Computed values

Within r²SCAN+rVV10, Ni7Sn (space group P-6m2) is found to have a magnetic moment per atom of 0.45 μB per atom.
MnGeSe4 (space group C2/m) was studied in MS0, where its magnetic moment per atom equals 0.48 μB per atom.
Within HSE06, ErAgTe2 (space group P-421m) (at 4 GPa) is found to have a magnetic moment per atom of 0.75 μB per atom.
RuCrSb2 (space group No. 26) (up-up-down-down antiferromagnetic order) was studied in AM05, where its magnetic moment per atom equals 0.00 μB per atom.